Simulation summary

| crystal | space group | case | measured | functional | remark | result |
|---|---|---|---|---|---|---|
| Al2 Mo1 O6(001) | P4₂/mnm | 17.1 Å film | - | DFT (PBEsol) | - | theoretical minimum direct band gap 1.078 eV |
| Cl3 K1(001) | P-1 | 7.6 Å film | - | mTASK | - | theoretical band gap 3.79 eV |
| Ca2 N3 Nb1 | C2/c | - | - | hybrid DFT (HSE06) | - | theoretical band gap 2.06 eV |
| Cu2 Hf1 S3(110) | C2/m | 10.8 Å film | - | DFT (LDA) | doubtful: it includes the strain energy of another functional's geometry | surface formation energy 0.85 J/m2 |
| Co3 Ni2 Pt4(100) | C2/m | 7.8 Å film | - | DFT (PBEsol) | - | surface formation energy 2.41 J/m2 |
| Co1 Mo2 Ni2 Si4(11-20) | P-3m1 | 3.8 Å film | - | DFT (r2SCAN) | - | ⟨d_NN⟩ 2.254 Å; film thickness (nucleus to nucleus) 2.414 Å; shortest interatomic distance d_min 2.190 Å |
| Ge1 O4 Ti1 | P2₁2₁2 | point defect Sb_Ge, 1 in 8 | - | DFT (LDA) | - | theoretical widest gap in the density of states around E_F 2.159 eV; theoretical energy gap between occupied and unoccupied states 0.000 eV |
| Ag1 Pt4 | - | thin (101)-oriented layer, about 10 Å thick ({531} on the underlying cubic axes), with Rh for the outermost Pt | - | DFT (r2SCAN) | doubtful | max. atomic spin moment m_s 1.157 μB |
| Ba1 O1 S1 Zn1(100) | Pca2₁ | 15.6 Å film | bulk Ba1 O1 S1 Zn1 (orthorhombic): band gap = 3.9 eV | HSEsol | doubtful: differences from other cells or methods may come from unequal k-meshes, smearings or other settings | theoretical band gap 3.05 eV |
| C1 N1 Sc3 Sn1 | P-3m1 | - | - | mBEEF | - | N(E) within ~0.4 eV of E_F 0.344 states/eV per atom |
| Ag2 Ga1 Zn8 | C2/m | - | - | DFT (r2SCAN) | - | formation enthalpy 0.03 eV per atom |
| Cd1 Cs1 Cu1 Se2 | C2/m | point defect V_Cd (q = 0), 30-atom cell, from the pure elements | - | optPBE-vdW | doubtful: it includes the strain energy of another functional's geometry | formation energy 1.82 eV |
| As2 Cd1 Ge1 Rb1 | P-1 | - | - | PET-MAD-S 1.6 (machine-learned potential) | - | formation enthalpy -0.41 eV per atom |
| Nb6 Ru7(10-11) | R-3m | 4.4 Å film | - | DFT (r2SCAN) | - | surface formation energy 2.64 J/m2 |
| Ca1 Ge2 Rh2 | P4/nmm | - | - | r2SCAN+SOC | - | N(E) within ~0.2 eV of E_F 0.420 states/eV per atom |
| Cd3Zn2S2Te3 | R3m | (11-20) surface, 8.5 Å film | - | DFT (LDA) | - | electron affinity (EA) 4.13 eV |
| Ru1 Ta4 W3 | Pmmm | point defect V_Ta (q = 0) (next to 8 W), 32-atom cell, from the pure elements | - | DFT (PBEsol) | - | formation energy 5.36 eV |
| Mg3NiO4 | Cmmm | - | - | vdW-DF-cx+U+SOC | - | theoretical band gap 3.72 eV |
| Sc4BiTe3 | Pmmm | - | - | vdW-DF-cx | - | N(E) within ~0.4 eV of E_F 0.750 states/eV per atom |
| Ge1 Rh2 Si1 Sr2 | P4mm | point defect Siᵢ (q = 0), 24-atom cell | - | DFT (r2SCAN) | - | N(E) within ~0.4 eV of E_F 0.406 states/eV per atom |
| Ca2 N1 Ni1 Pt1 | P4/mmm | point defect Ca_Pt (q = 0), 30-atom cell | - | DFT (r2SCAN) | - | average outward displacement of the defect's nearest neighbors 0.216 Å; max. displacement of host atoms 0.316 Å |
| Cd1 Hg1 Se2 Sn4 Te4 | C2 | - | - | DFT (LDA) | doubtful: it includes the strain energy of another functional's geometry | formation enthalpy -0.24 eV per atom |
| anticotunnite Mg₂Si | - | point defect Ba_Mg (12-fold site), 1 in 16 | - | DFT (PBEsol) | - | N(E) within ~0.4 eV of E_F 0.282 states/eV per atom |
| Hg1 O1 | P3₂21 | point defect Se_O, 1 in 12 | - | DFT (LDA) | doubtful: it includes the strain energy of another functional's geometry | substitution energy E_sub 1.41 eV |
| O4 V1 W1 | I4₁md | - | - | PBEsol+DMFT | - | largest long-lived d-shell local moment in the paramagnetic state 0.427 μB; largest unscreened (instantaneous) d-shell local moment 1.601 μB; effective mass enhancement 1.410 |
| Au1 In1 Mg1 | P-62m | point defect Hᵢ (q = 0), 27-atom cell, from the pure elements | - | PET-OMat-S (machine-learned potential) | - | formation energy 0.64 eV |
| Ga3Al4P6As | R3m | Pb substituting for Ga (next to 4 P), 1 in 9 | - | M11 | - | max. atomic spin moment m_s 0.113 μB |
| Sr2PtH6 | Cmce | (110) surface, 7.7 Å film | - | vdW-DF-cx | - | ionization potential 3.86 eV |
| As1 La1 Pd1 Rh1 Sb1 | - | thin (100)-oriented layer, about 9 Å thick (on the ordered crystal's own axes) | - | DFT (r2SCAN) | - | N(E) within ~0.2 eV of E_F 0.540 states/eV per atom |
| Al1 As7 Ga6 | I-4m2 | point defect S_As (site 4 of 4), 1 in 14 | - | PBEsol+D3(BJ) | doubtful: it includes the strain energy of another functional's geometry | substitution energy E_sub -0.07 eV |
| L12 NbRh₃ | - | point defect Pd_Nb, 12.5% Pd | - | hybrid DFT (HSE06) | - | N(E) within ~0.4 eV of E_F 0.529 states/eV per atom |
| Cu2 Mg1 Pt1 Sc4 | R-3m | point defect V_Sc (q = 0) (8-fold site), 32-atom cell, from the pure elements | - | r2SCAN+SOC | doubtful: it includes the strain energy of another functional's geometry | formation energy 1.72 eV |